## HfVO4 in Cmmm, (100) face, 9.8-Å-thick slab
PBEsol results
work function: 6.26 eV

## NbSSe in P6_3mc, sheet, 2 layers thick
MS2 results
remark: doubtful
work function: 6.01 eV

## millerite (NiS) in R3m, (11-20) face, 4.7-Å-thick slab
PBEsol results
work function: 5.16 eV

## PdNi5 in C2/m, (100) face, 7.5-Å-thick slab
PBEsol results
work function: 4.66 eV

## AlCu in P-6m2, (11-20) face, 8.3-Å-thick slab
r2SCAN+D4 results
work function: 4.20 eV

## TiNiSi2 in Pmn2_1, (100) face, 3.8-Å-thick slab
PBEsol results
work function: 4.69 eV

## PdNiGe2 in Pmc2_1, (010) face, 12.0-Å-thick slab
optB88-vdW results
work function: 4.33 eV

## CoCuAl in I4mm, (100) face, 7.2-Å-thick slab
r2SCAN results
work function: 4.29 eV

## NbWS3Se in Cm, sheet, 1 layer
LDA results
remark: doubtful
work function: 5.98 eV

## W2GeSi3 in Amm2, (010) surface, 6.9 Å film
PBE results
work function: 4.36 eV

## Mo2AsP in Pmc2_1, (010) face, 19.2-Å-thick slab
PBE results
work function: 3.51 eV

## YB4 in P4/mbm, (100) face, 3.5-Å-thick slab
PBE results
work function: 3.48 eV
lab value: YB4 (phase not stated): work function = 3.45 eV (1890 K, effective work function, approximate, thermionic emission)

## SrInAl2Sb in P3m1, (11-20) surface, 9.0 Å film
PBE+D3 results
work function: 3.26 eV

## TiNbRu2 in P4/mmm, (110) face, 4.4-Å-thick slab
PBE results
work function: 4.30 eV

## LiSn in P2/m, (110) face, 5.4-Å-thick slab
LDA results
work function: 3.73 eV

## CoAl, (110) film, thickness ≈ 8 Å, Ga substituted for the outermost Al
PBEsol results
work function: 4.96 eV

## SnO, neutral Va_Sn defect in a sheet, periodic cell with 36 atoms
PBE+D3(BJ) results
work function: 5.17 eV

## GaAlSb2 in Cm, (010) face, 11.2-Å-thick slab
WC results
work function: 4.29 eV

## hexagonal close-packed Mg, (0001) face, 5.2-Å-thick slab
PBEsol results
work function: 3.81 eV
lab value: work function = 3.86 eV (hcp, (0001) face)

## PbSnSe3 in R3m, sheet, 2 layers thick
vdW-DF-cx results
remark: doubtful
work function: 5.82 eV

## GaSe, Hg substituting for Ga in a sheet, under -1% of biaxial strain in its plane, 25% Hg
r2SCAN+SOC results
remark: doubtful
work function: 6.14 eV

## PtNiGe2 in P2_1/m, (010) face, 3.6-Å-thick slab
r2SCAN+rVV10 results
work function: 5.13 eV

## NbSeTe in P-3m1, sheet, 2 layers thick
r2SCAN results
work function: 5.09 eV

## Ag2CuSn in Pmn2_1, (100) face, 6.9-Å-thick slab
PBEsol results
work function: 4.54 eV